Relaxed structures from a DFT study of interstitial C near the interface of Al2O3 on 4H-SiC(0001)

They can include metastable forms and reference structures, such as a clean host or a free molecule. Learned potentials proposed many of the starting structures, and made any amorphous part.

A periodic cell (Al50C76H4O81Si75, charge -1, net moment 1 μB), relaxed in r2SCAN:
286
Lattice="11.0974 0 0 -0.4268 11.0892 0 0.2194 0.2714 24.2736" pbc="T T T"
C 8.152 0.794 0.136
C 10.308 3.075 0.226
C 7.298 3.751 0.233
C 4.261 4.43 0.183
C 6.465 6.651 0.239
C 0.418 8.204 0.196
C 5.565 9.624 0.189
C 0.032 0.088 0.27
C 5.156 1.512 0.323
C 3.411 7.511 0.28
C 8.65 8.905 0.28
C 2.565 10.473 0.274
C 2.188 2.329 0.383
C 1.278 5.228 0.381
C 9.443 5.974 0.433
Si 6.464 0.258 0.812
Si 8.587 2.517 0.795
Si 5.591 3.266 0.845
Si 4.72 6.184 0.767
Si 6.87 8.396 0.801
Si 0.435 1.831 0.883
Si 7.714 5.449 0.914
Si 1.683 7.013 0.858
Si 3.902 9.204 0.898
Si 0.85 9.892 0.866
Si 8.978 10.677 0.852
Si 3.471 1.065 0.978
Si 2.619 4.047 1.009
Si 9.898 7.695 0.984
Si 10.688 4.734 1.051
C 6.454 0.289 2.733
C 8.587 2.515 2.732
C 4.721 6.217 2.711
C 6.89 8.431 2.724
C 3.458 1.049 2.826
C 0.476 1.794 2.781
C 5.589 3.262 2.755
C 7.72 5.466 2.8
C 1.736 6.959 2.773
C 9.87 7.698 2.844
C 3.875 9.197 2.778
C 0.898 9.919 2.768
C 9.01 10.662 2.757
C 2.605 4.015 2.854
C 10.706 4.733 2.885
Si 1.742 0.548 3.416
Si 9.856 1.294 3.397
Si 6.88 2.021 3.368
Si 3.901 2.779 3.437
Si 8.985 4.227 3.436
Si 6.005 4.989 3.391
Si 3.033 5.752 3.416
Si 8.149 7.198 3.411
Si 5.171 7.94 3.361
Si 2.172 8.684 3.406
Si 10.287 9.433 3.416
Si 7.304 10.155 3.38
Si 4.33 10.902 3.414
Si 0.897 3.501 3.462
Si 0.049 6.47 3.461
C 1.753 0.544 5.308
C 9.863 1.292 5.299
C 6.875 2.021 5.279
C 3.895 2.766 5.321
C 0.905 3.498 5.338
C 9 4.235 5.323
C 6.013 4.987 5.291
C 3.037 5.732 5.311
C 0.052 6.461 5.338
C 8.152 7.201 5.304
C 5.17 7.938 5.274
C 2.181 8.677 5.304
C 10.293 9.429 5.306
C 7.305 10.153 5.283
C 4.32 10.896 5.303
Si 6.455 0.295 5.917
Si 3.463 1.036 5.93
Si 0.475 1.771 5.941
Si 8.574 2.512 5.931
Si 5.606 3.26 5.924
Si 2.615 4.001 5.942
Si 10.715 4.731 5.949
Si 7.722 5.476 5.928
Si 4.745 6.22 5.928
Si 1.759 6.955 5.947
Si 9.862 7.7 5.932
Si 6.873 8.432 5.921
Si 3.892 9.168 5.925
Si 0.904 9.907 5.934
Si 9.008 10.654 5.923
C 6.449 0.289 7.802
C 3.466 1.034 7.813
C 0.483 1.765 7.825
C 8.573 2.51 7.819
C 5.612 3.261 7.81
C 2.619 3.993 7.827
C 10.72 4.726 7.829
C 7.736 5.478 7.809
C 4.75 6.215 7.818
C 1.762 6.941 7.831
C 9.867 7.699 7.808
C 6.874 8.428 7.809
C 3.892 9.166 7.82
C 0.911 9.895 7.819
C 9.011 10.651 7.808
Si 8.146 0.78 8.445
Si 5.18 1.532 8.431
Si 10.286 2.991 8.442
Si 9.442 5.977 8.447
Si 8.581 8.924 8.445
Si 10.728 11.121 8.446
Si 2.196 2.266 8.454
Si 7.312 3.768 8.462
Si 4.33 4.487 8.45
Si 1.334 5.215 8.465
Si 6.461 6.701 8.461
Si 3.468 7.44 8.46
Si 0.478 8.168 8.458
Si 5.602 9.655 8.462
Si 2.613 10.402 8.458
C 8.13 0.772 10.338
C 5.182 1.54 10.3
C 10.276 2.973 10.319
C 4.332 4.477 10.345
C 9.462 5.989 10.315
C 6.471 6.694 10.345
C 8.582 8.928 10.322
C 10.738 11.102 10.331
C 2.207 2.267 10.363
C 7.32 3.785 10.374
C 1.336 5.193 10.367
C 3.463 7.431 10.356
C 0.491 8.15 10.351
C 5.597 9.646 10.364
C 2.617 10.408 10.363
Si 0.482 1.75 10.91
Si 8.556 2.495 10.906
Si 5.621 3.253 10.947
Si 10.696 4.713 10.942
Si 9.006 10.645 10.926
Si 6.417 0.287 10.979
Si 3.497 1.048 10.965
Si 2.629 3.99 10.962
Si 7.79 5.527 11.034
Si 4.77 6.209 10.956
Si 1.76 6.906 10.977
Si 9.865 7.708 10.965
Si 6.884 8.413 11.003
Si 3.893 9.151 10.96
Si 0.918 9.864 10.97
H 0.518 1.708 12.382
H 4.741 6.184 12.447
O 10.591 4.643 12.521
O 6.207 0.347 12.609
O 3.643 1.12 12.639
O 8.428 2.449 12.561
O 5.594 3.169 12.613
O 2.77 3.999 12.639
O 1.847 6.851 12.639
O 9.766 7.874 12.614
O 6.932 8.278 12.6
O 3.802 9.232 12.606
O 0.914 9.651 12.616
O 9.085 10.725 12.556
O 8.011 5.682 12.661
Al 4.293 10.798 13.481
Al 3.975 2.853 13.604
Al 9.348 4.096 13.649
Al 8.133 7.412 13.561
Al 2.027 8.45 13.708
Al 10.225 9.381 13.733
Al 9.605 1.009 13.775
Al 6.915 2.336 13.766
Al 2.564 5.415 13.941
O 10.338 2.604 14.115
O 10.566 11.1 14.386
O 7.998 0.999 14.613
O 7.747 3.751 14.597
O 8.739 8.88 14.628
O 2.764 10.147 14.571
O 5.157 1.92 14.651
O 3.935 4.373 14.737
O 2.941 7.071 14.718
O 2.086 1.78 14.794
O 0.491 8.634 14.792
Al 1.2 11.129 14.81
Al 0.71 2.859 15.027
O 1.258 4.588 14.96
O 9.771 5.244 14.995
O 5.217 10.428 15.097
O 7.591 6.797 15.2
Al 7.947 5.134 15.728
Al 6.748 11.12 15.792
Al 0.104 5.505 16.002
Al 3.911 9.59 16.051
Al 8.14 8.313 16.217
Al 4.824 1.37 16.281
Al 4.48 4.417 16.409
Al 2.94 7.152 16.483
O 0.785 10.714 16.511
O 10.973 2.447 16.614
Al 0.436 8.514 16.637
O 6.26 4.417 16.739
O 1.096 6.813 16.671
O 4.616 7.997 16.816
O 2.397 8.86 16.806
O 6.482 1.373 16.915
O 7.331 9.878 16.867
O 3.587 11.088 17.013
O 9.726 8.113 17.111
O 4.158 2.791 17.154
O 8.976 5.12 17.257
O 3.32 5.531 17.276
Al 0.403 0.98 17.445
Al 6.755 2.992 17.737
O 0.342 4.706 17.661
O 7.314 7.387 17.705
Al 10.015 3.598 17.777
Al 2.018 10.447 17.805
O 8.408 2.888 18.249
Al 5.705 7.842 18.221
O 1.965 1.151 18.293
Al 8.774 6.55 18.296
O 9.05 0.374 18.444
Al 1.876 5.231 18.375
C 9.902 10.885 18.375
O 0.666 8.931 18.532
Al 3.313 2.206 18.596
Al 7.206 10.385 18.732
O 5.586 9.551 18.891
Al 9.959 9.014 18.998
O 2.358 3.607 19.187
O 10.559 2.628 19.26
O 2.727 10.01 19.334
O 6.056 3.535 19.392
O 4.524 1.244 19.516
Al 8.9 1.727 19.549
O 5.4 6.51 19.523
O 9.9 7.232 19.479
O 8.189 5.539 19.72
O 1.723 6.444 19.689
O 8.15 9.213 19.668
Al 4.34 10.534 19.666
O 7.126 0.947 19.759
Al 1.839 8.404 19.797
Al 6.524 5.173 19.924
Al 0.98 2.862 20.073
Al 5.863 2.092 20.495
O 3.423 8.139 20.595
Al 9.438 6.274 20.929
O 1.487 1.39 21.009
Al 4.456 6.895 21.049
O 10.21 9.672 21.037
O 9.554 1.197 21.218
O 0.682 4.188 21.185
Al 11.108 0.288 21.446
Al 1.509 5.825 21.424
Al 8.497 9.166 21.425
O 4.506 10.347 21.443
O 1.385 9.053 21.485
O 4.394 2.573 21.643
O 3.431 5.49 21.613
O 6.472 5.187 21.778
O 11.03 6.826 21.772
O 8.304 7.373 21.756
O 7.188 2.408 21.857
O 5.735 7.896 21.879
O 9.256 4.68 22.023
Al 3.031 9.334 22.013
O 7.267 10.363 22.003
Al 2.94 1.449 22.11
Al 8.205 0.962 22.397
Al 7.655 3.998 22.544
Al -0.019 8.543 22.49
Al 5.743 9.614 22.488
Al 3.906 4.075 22.625
Al 6.887 6.8 22.585
Al 10.854 4.2 22.731
O 2.728 10.967 23.024
O 0.366 0.396 23.115
O 3.515 8.064 23.13
O 2.568 2.817 23.184
O 1.247 5.235 23.227
O 9.34 9.146 23.151
H 5.349 1.775 23.503
H 9.715 6.292 23.619

A periodic cell (Al50C76H4O81Si75), relaxed in r2SCAN:
286
Lattice="11.0974 0 0 -0.4268 11.0892 0 0.2194 0.2714 24.2736" pbc="T T T"
C 8.156 0.79 0.134
C 10.309 3.07 0.232
C 7.297 3.742 0.226
C 4.261 4.426 0.18
C 6.465 6.646 0.236
C 0.424 8.193 0.22
C 5.567 9.62 0.181
C 0.04 0.088 0.292
C 5.157 1.508 0.319
C 3.411 7.505 0.272
C 8.667 8.905 0.26
C 2.566 10.469 0.275
C 2.19 2.325 0.381
C 1.277 5.223 0.386
C 9.443 5.969 0.435
Si 6.465 0.256 0.808
Si 8.588 2.513 0.797
Si 5.591 3.261 0.844
Si 4.721 6.179 0.765
Si 6.875 8.392 0.786
Si 0.439 1.832 0.895
Si 7.713 5.442 0.91
Si 1.69 7.003 0.87
Si 3.904 9.199 0.894
Si 0.855 9.889 0.879
Si 8.983 10.676 0.852
Si 3.472 1.063 0.977
Si 2.621 4.042 1.008
Si 9.898 7.688 0.993
Si 10.688 4.73 1.057
C 6.455 0.289 2.73
C 8.588 2.514 2.733
C 4.721 6.217 2.709
C 6.896 8.432 2.713
C 3.459 1.05 2.825
C 0.479 1.797 2.789
C 5.589 3.261 2.754
C 7.72 5.465 2.797
C 1.739 6.958 2.78
C 9.87 7.698 2.848
C 3.876 9.196 2.774
C 0.901 9.918 2.776
C 9.012 10.66 2.756
C 2.606 4.016 2.855
C 10.706 4.733 2.889
Si 1.744 0.55 3.42
Si 9.857 1.295 3.397
Si 6.88 2.021 3.367
Si 3.901 2.78 3.436
Si 8.985 4.227 3.436
Si 6.005 4.988 3.389
Si 3.035 5.751 3.419
Si 8.149 7.197 3.41
Si 5.174 7.941 3.355
Si 2.175 8.684 3.411
Si 10.288 9.433 3.419
Si 7.305 10.155 3.376
Si 4.331 10.902 3.411
Si 0.899 3.504 3.466
Si 0.049 6.47 3.465
C 1.753 0.548 5.312
C 9.864 1.293 5.3
C 6.876 2.023 5.279
C 3.895 2.77 5.32
C 0.905 3.503 5.343
C 9.001 4.238 5.324
C 6.013 4.99 5.29
C 3.037 5.737 5.315
C 0.051 6.465 5.343
C 8.153 7.205 5.305
C 5.171 7.943 5.27
C 2.182 8.681 5.308
C 10.294 9.432 5.31
C 7.305 10.155 5.281
C 4.319 10.9 5.301
Si 6.453 0.298 5.913
Si 3.465 1.041 5.928
Si 0.474 1.776 5.941
Si 8.576 2.514 5.928
Si 5.607 3.263 5.92
Si 2.615 4.006 5.941
Si 7.724 5.481 5.924
Si 4.746 6.225 5.924
Si 9.863 7.704 5.934
Si 6.873 8.435 5.919
Si 3.894 9.173 5.923
Si 0.905 9.912 5.937
Si 9.008 10.656 5.921
Si 10.714 4.734 5.951
Si 1.758 6.96 5.951
C 6.446 0.294 7.801
C 3.467 1.044 7.813
C 0.483 1.774 7.828
C 8.576 2.514 7.818
C 5.614 3.266 7.809
C 2.618 4.001 7.828
C 10.719 4.732 7.836
C 7.739 5.486 7.807
C 4.75 6.223 7.816
C 1.759 6.952 7.84
C 9.87 7.706 7.816
C 6.872 8.433 7.81
C 3.891 9.174 7.821
C 0.913 9.905 7.826
C 9.009 10.655 7.809
Si 8.141 0.783 8.437
Si 5.178 1.537 8.43
Si 10.286 2.998 8.447
Si 7.318 3.775 8.448
Si 4.331 4.495 8.44
Si 9.443 5.986 8.449
Si 8.579 8.927 8.443
Si 10.725 11.131 8.443
Si 2.196 2.274 8.451
Si 1.332 5.223 8.464
Si 6.462 6.705 8.456
Si 3.469 7.449 8.456
Si 0.477 8.184 8.47
Si 5.6 9.66 8.46
Si 2.616 10.416 8.459
C 8.119 0.771 10.329
C 5.18 1.551 10.308
C 10.273 2.982 10.335
C 4.336 4.486 10.337
C 9.463 6.001 10.322
C 6.472 6.694 10.345
C 8.575 8.929 10.321
C 10.73 11.118 10.33
C 2.204 2.281 10.363
C 7.333 3.792 10.357
C 1.335 5.206 10.372
C 3.462 7.442 10.354
C 0.49 8.178 10.383
C 5.592 9.65 10.369
C 2.623 10.432 10.367
Si 0.483 1.761 10.911
Si 8.549 2.489 10.896
Si 5.639 3.268 10.907
Si 2.633 4.002 10.946
Si 4.769 6.217 10.948
Si 8.995 10.647 10.902
Si 6.407 0.29 10.985
Si 3.493 1.074 10.985
Si 10.696 4.726 10.951
Si 7.793 5.527 11.027
Si 1.76 6.921 10.968
Si 9.857 7.721 10.976
Si 6.876 8.412 11
Si 3.887 9.164 10.956
Si 0.923 9.908 10.981
H 0.547 1.694 12.386
H 4.732 6.185 12.441
O 8.381 2.403 12.546
O 10.59 4.68 12.535
O 9.046 10.706 12.539
O 6.175 0.344 12.617
O 5.656 3.213 12.583
O 2.8 4.017 12.633
O 1.86 6.873 12.633
O 9.726 7.886 12.633
O 6.897 8.251 12.598
O 3.773 9.238 12.612
O 0.957 9.788 12.64
O 3.621 1.183 12.675
O 8.015 5.653 12.669
Al 4.121 2.983 13.528
Al 4.267 10.817 13.509
Al 9.307 4.156 13.637
Al 8.067 7.379 13.581
Al 9.525 1.022 13.745
Al 2.109 8.464 13.662
Al 10.05 9.394 13.718
Al 6.918 2.334 13.765
Al 2.578 5.461 13.916
O 10.285 2.612 14.028
O 10.371 11.053 14.46
O 7.951 1.009 14.624
O 5.133 1.959 14.642
O 7.726 3.754 14.591
O 8.623 8.864 14.642
O 2.776 10.102 14.604
O 3.953 4.411 14.723
O 2.953 7.097 14.712
O 0.499 8.784 14.73
Al 1.025 10.762 14.732
Al 0.639 2.937 14.908
O 1.278 4.612 14.905
O 9.759 5.224 15.042
O 1.675 1.501 15.175
O 7.568 6.767 15.232
O 5.186 10.48 15.166
Al 7.915 5.104 15.757
Al 6.728 11.165 15.844
Al 0.116 5.469 16.02
Al 3.877 9.589 16.109
Al 4.775 1.345 16.261
Al 8.108 8.315 16.255
Al 4.442 4.399 16.422
O 11.002 2.747 16.527
O 1.025 6.872 16.547
Al 2.893 7.146 16.481
O 0.687 10.499 16.526
Al 0.392 8.567 16.622
Al 0.663 1.154 16.793
O 6.223 4.389 16.751
O 4.609 7.979 16.805
O 6.418 1.383 16.92
O 2.393 8.827 16.901
O 7.385 9.988 16.968
O 3.508 11.092 17.046
O 4.062 2.768 17.109
O 9.7 8.246 17.123
O 8.88 5.073 17.312
O 3.256 5.521 17.275
O 10.143 0.627 17.436
Al 6.779 2.971 17.73
O 7.287 7.41 17.719
Al 10.007 3.597 17.799
O 0.289 4.827 17.755
Al 1.907 10.418 17.852
O 8.443 2.698 18.143
O 1.836 1.138 18.167
Al 5.654 7.815 18.236
Al 8.694 6.501 18.348
Al 1.871 5.194 18.443
C 9.375 10.983 18.407
Al 3.244 2.133 18.548
O 0.594 8.981 18.586
Al 7.139 10.37 18.801
O 5.522 9.53 18.888
Al 9.895 9.029 18.991
O 2.332 3.554 19.184
O 10.521 2.631 19.287
O 6.09 3.496 19.381
O 2.628 10.068 19.401
O 4.51 1.229 19.487
Al 8.969 1.553 19.457
O 5.358 6.487 19.532
O 9.841 7.231 19.471
O 7.173 0.88 19.687
O 1.715 6.45 19.716
O 8.089 9.182 19.678
Al 4.273 10.511 19.668
O 8.138 5.522 19.761
Al 1.781 8.412 19.831
Al 6.474 5.143 19.951
Al 0.942 2.843 20.079
Al 5.856 2.063 20.478
O 3.4 8.171 20.58
Al 9.418 6.269 20.945
O 10.178 9.741 20.921
O 1.479 1.363 20.986
Al 4.416 6.913 21.064
O 9.562 1.175 21.218
O 0.681 4.176 21.194
Al 1.5 5.81 21.444
Al 8.508 9.171 21.43
O 4.501 10.353 21.439
Al 11.11 0.285 21.498
O 1.349 9.046 21.526
O 4.387 2.563 21.626
O 3.417 5.487 21.615
O 7.171 2.37 21.832
O 6.445 5.162 21.793
O 11.013 6.819 21.769
O 8.296 7.379 21.774
O 5.723 7.89 21.869
O 9.245 4.675 22.028
Al 3.011 9.348 22.024
O 7.268 10.358 21.999
Al 2.93 1.448 22.106
Al 8.212 0.956 22.398
Al 7.645 3.97 22.535
Al 5.739 9.611 22.482
Al 3.911 4.067 22.622
Al 6.87 6.79 22.584
Al 0 8.486 22.553
Al 10.842 4.189 22.737
O 2.723 10.966 23.023
O 0.398 0.424 23.141
O 3.501 8.052 23.117
O 9.389 9.168 23.12
O 2.564 2.817 23.178
O 1.231 5.241 23.233
H 5.348 1.772 23.499
H 9.712 6.283 23.621

A periodic cell (Al50C76H4O81Si75), relaxed in r2SCAN:
286
Lattice="11.0974 0 0 -0.4268 11.0892 0 0.2194 0.2714 24.2736" pbc="T T T"
C 8.167 0.798 0.104
C 0.066 0.112 0.206
C 10.319 3.108 0.211
C 7.303 3.762 0.2
C 4.288 4.504 0.177
C 6.459 6.697 0.186
C 3.422 7.622 0.243
C 0.421 8.242 0.16
C 5.563 9.66 0.228
C 5.172 1.556 0.346
C 2.243 2.391 0.34
C 8.647 8.925 0.265
C 1.29 5.273 0.375
C 9.446 6.003 0.411
C 2.603 10.551 0.433
Si 4.724 6.256 0.744
Si 6.478 0.287 0.815
Si 0.475 1.868 0.818
Si 8.6 2.533 0.772
Si 1.701 7.065 0.82
Si 6.868 8.436 0.797
Si 9.005 10.702 0.82
Si 5.602 3.314 0.853
Si 7.711 5.479 0.874
Si 0.863 9.939 0.886
Si 2.643 4.101 0.989
Si 10.699 4.767 1.041
Si 9.898 7.729 0.978
Si 3.918 9.268 0.974
Si 3.493 1.145 1.05
C 6.466 0.332 2.738
C 0.497 1.828 2.738
C 8.595 2.547 2.712
C 4.724 6.276 2.697
C 1.753 7.01 2.747
C 6.898 8.464 2.722
C 9.026 10.693 2.733
C 5.598 3.31 2.759
C 2.618 4.063 2.841
C 7.722 5.505 2.77
C 9.88 7.734 2.833
C 3.889 9.244 2.83
C 0.902 9.954 2.779
C 3.477 1.116 2.877
C 10.713 4.771 2.872
Si 1.752 0.592 3.419
Si 9.872 1.33 3.371
Si 6.89 2.062 3.368
Si 0.909 3.538 3.441
Si 8.989 4.265 3.417
Si 6.01 5.039 3.381
Si 3.041 5.8 3.406
Si 0.063 6.509 3.446
Si 8.155 7.233 3.401
Si 5.182 7.985 3.379
Si 2.181 8.725 3.42
Si 10.293 9.469 3.416
Si 7.316 10.193 3.372
Si 4.345 10.953 3.441
Si 3.911 2.839 3.458
C 1.755 0.585 5.31
C 9.87 1.33 5.282
C 6.88 2.064 5.28
C 3.901 2.819 5.336
C 0.91 3.536 5.324
C 9.003 4.276 5.309
C 6.016 5.033 5.287
C 3.041 5.778 5.306
C 0.06 6.502 5.328
C 8.158 7.239 5.299
C 5.177 7.979 5.287
C 2.183 8.718 5.314
C 10.295 9.466 5.305
C 7.311 10.193 5.279
C 4.327 10.942 5.322
Si 6.462 0.337 5.922
Si 3.467 1.083 5.935
Si 0.477 1.813 5.935
Si 8.58 2.552 5.922
Si 5.613 3.306 5.927
Si 2.616 4.048 5.942
Si 10.718 4.77 5.937
Si 7.726 5.516 5.924
Si 4.748 6.262 5.932
Si 9.866 7.738 5.928
Si 6.879 8.472 5.924
Si 3.897 9.21 5.934
Si 0.905 9.948 5.937
Si 9.012 10.694 5.917
Si 1.762 6.996 5.951
C 6.449 0.329 7.809
C 3.464 1.077 7.819
C 0.481 1.808 7.821
C 8.575 2.55 7.816
C 5.613 3.303 7.817
C 2.615 4.037 7.829
C 10.719 4.767 7.824
C 7.736 5.517 7.81
C 4.748 6.256 7.825
C 1.761 6.983 7.838
C 9.867 7.737 7.808
C 6.873 8.469 7.816
C 3.892 9.208 7.832
C 0.91 9.937 7.822
C 9.01 10.691 7.806
Si 8.144 0.819 8.443
Si 5.179 1.572 8.434
Si 10.286 3.033 8.439
Si 9.441 6.016 8.447
Si 8.58 8.962 8.444
Si 10.725 11.164 8.441
Si 2.192 2.309 8.452
Si 7.314 3.807 8.462
Si 4.328 4.528 8.452
Si 1.329 5.256 8.466
Si 6.46 6.74 8.463
Si 3.467 7.483 8.47
Si 0.475 8.21 8.46
Si 5.599 9.696 8.473
Si 2.611 10.444 8.462
C 8.121 0.806 10.339
C 5.175 1.579 10.309
C 10.272 3.014 10.321
C 9.456 6.026 10.322
C 8.574 8.962 10.323
C 10.728 11.145 10.328
C 2.197 2.31 10.363
C 7.321 3.82 10.383
C 4.327 4.517 10.351
C 1.327 5.234 10.374
C 6.465 6.731 10.351
C 3.457 7.477 10.373
C 0.482 8.194 10.357
C 5.588 9.688 10.389
C 2.609 10.451 10.37
Si 0.475 1.791 10.911
Si 8.558 2.525 10.899
Si 5.618 3.292 10.94
Si 8.998 10.678 10.912
Si 6.408 0.33 10.994
Si 3.483 1.092 10.964
Si 2.623 4.031 10.959
Si 10.688 4.752 10.952
Si 7.784 5.564 11.04
Si 4.764 6.249 10.963
Si 1.75 6.949 10.976
Si 9.857 7.746 10.967
Si 6.876 8.449 11.012
Si 3.879 9.201 10.984
Si 0.907 9.912 10.97
H 0.506 1.741 12.386
O 10.571 4.68 12.536
H 4.735 6.218 12.455
O 9.069 10.738 12.549
O 6.193 0.418 12.638
O 3.615 1.177 12.644
O 8.436 2.439 12.56
O 5.599 3.198 12.617
O 2.771 4.033 12.643
O 1.827 6.898 12.64
O 9.746 7.908 12.623
O 6.915 8.307 12.612
O 3.759 9.309 12.64
O 0.895 9.718 12.622
O 7.993 5.716 12.674
Al 4.247 10.895 13.522
Al 4.007 2.903 13.575
Al 8.103 7.421 13.569
Al 6.896 2.311 13.727
Al 9.345 4.101 13.659
Al 2.019 8.495 13.682
Al 10.145 9.432 13.701
Al 9.559 1.047 13.756
Al 2.544 5.418 13.949
O 10.322 2.62 14.127
O 10.449 11.11 14.439
O 7.962 1.01 14.612
O 7.721 3.741 14.573
O 8.695 8.887 14.636
O 5.081 1.888 14.652
O 2.864 7.088 14.737
O 2.715 10.143 14.657
O 3.919 4.371 14.752
O 0.48 8.77 14.786
O 1.993 1.646 14.906
Al 1.067 11.02 14.872
O 1.251 4.544 14.969
O 9.739 5.232 15.048
Al 0.688 2.793 15.066
O 7.598 6.803 15.244
O 5.141 10.483 15.185
Al 7.9 5.106 15.709
Al 6.705 11.165 15.802
Al 0.111 5.486 15.974
Al 3.825 9.599 16.099
Al 8.136 8.355 16.237
Al 4.745 1.328 16.299
Al 4.437 4.351 16.436
Al 2.85 7.158 16.494
O 10.899 2.384 16.625
O 0.98 6.875 16.632
Al 0.36 8.598 16.61
O 0.544 10.621 16.631
O 6.232 4.357 16.736
O 4.541 7.993 16.759
O 6.42 1.364 16.899
O 7.381 9.988 16.909
O 2.321 8.881 16.957
O 3.489 11.055 17.149
O 4.069 2.733 17.18
O 9.702 8.414 17.158
O 8.833 4.988 17.303
O 3.253 5.527 17.252
Al 0.189 0.932 17.526
O 0.309 4.688 17.627
Al 6.88 2.931 17.677
O 7.264 7.427 17.72
Al 10.021 3.535 17.773
Al 1.854 10.486 17.865
O 8.544 2.577 18.128
O 1.819 1.18 18.243
Al 5.581 7.774 18.18
Al 1.868 5.128 18.357
Al 8.54 6.365 18.355
O 9.658 11.195 18.527
O 0.572 8.96 18.648
Al 3.306 2.086 18.667
Al 7.124 10.287 18.698
O 5.537 9.491 18.859
Al 9.874 8.883 18.993
O 2.409 3.6 19.157
O 10.653 2.582 19.294
O 6.152 3.384 19.312
Al 9.181 1.392 19.43
O 5.341 6.372 19.413
O 9.764 7.083 19.391
O 4.648 1.093 19.507
O 7.4 0.776 19.565
O 8.201 9.269 19.632
O 2.316 10.438 19.647
O 1.65 6.324 19.687
Al 4.168 10.283 19.695
O 8.039 5.406 19.757
Al 1.71 8.148 19.762
O 3.499 8.246 19.774
Al 6.381 5.021 19.946
Al 1.086 2.845 20.079
Al 6.018 1.946 20.391
O 2.174 1.535 20.775
Al 4.302 7.014 20.76
C 1.578 11.039 20.793
Al 9.316 6.155 20.909
O 10.223 9.306 21.015
O 9.627 0.863 21.177
O 0.731 4.098 21.234
Al 8.404 9.069 21.446
O 4.339 10.258 21.443
Al 10.728 10.993 21.405
Al 1.484 5.776 21.459
O 1.549 8.451 21.535
O 4.634 2.674 21.612
O 3.413 5.628 21.57
O 10.883 6.624 21.743
O 8.164 7.283 21.684
O 5.576 7.788 21.746
O 7.281 2.243 21.759
O 6.356 5.033 21.788
O 9.203 4.577 21.974
O 7.11 10.217 21.995
Al 3.31 1.534 22.155
Al 2.683 9.739 22.153
Al 8.233 0.787 22.364
Al 7.629 3.863 22.51
Al 6.73 6.716 22.523
Al -0.067 8.305 22.477
Al 4.073 4.201 22.574
Al 5.485 9.459 22.567
Al 10.82 4.225 22.722
O 0.437 0.314 23.041
O 3.66 8.512 23.146
O 9.288 9.073 23.123
O 2.739 2.886 23.152
O 1.248 5.271 23.228
O 2.834 11.166 23.245
H 5.378 1.829 23.526
H 9.698 6.301 23.595
